With HSE06, we obtain for SrCaO<sub>2</sub> (Pnma, no. 62) a calculated minimum direct band gap of 4.577 eV.